DFT results

formula  symmetry  case  method  result
BaCaNi2Si2  P4mm  -  HSE06 hybrid DFT  electronic DOS in a window of about ±0.4 eV centered on the Fermi energy 0.520 states/eV per atom
Ru4Ni2Al3Ga3  I4/mmm  -  optB86b-vdW  electronic DOS in a window of about ±0.4 eV centered on the Fermi energy 0.576 states/eV per atom
TaWO4  P-421m  -  DFT-LDA  electronic DOS in a window of about ±0.4 eV centered on the Fermi energy 0.380 states/eV per atom
VTa4NbC6  P-3m1  -  HSE06 hybrid DFT  electronic DOS in a window of about ±0.4 eV centered on the Fermi energy 0.280 states/eV per atom
Ba3Lu2O7  I4/mmm  at 3 GPa  DFT (PBEsol)  electronic DOS in a window of about ±0.4 eV centered on the Fermi energy 0.787 states/eV per atom
B2 CoAl  Pm-3m  -  DFT-LDA  electronic DOS in a window of about ±0.4 eV centered on the Fermi energy 0.509 states/eV per atom
MnCoNi4  Pmmm  -  AM05  electronic DOS in a window of about ±0.4 eV centered on the Fermi energy 1.419 states/eV per atom; degree of spin polarisation around EF -23.35 %; maximum spin magnetic moment on a single atom 3.005 μB
Hf2WAu  Cmmm  -  SOGGA  electronic DOS in a window of about ±0.4 eV centered on the Fermi energy 0.754 states/eV per atom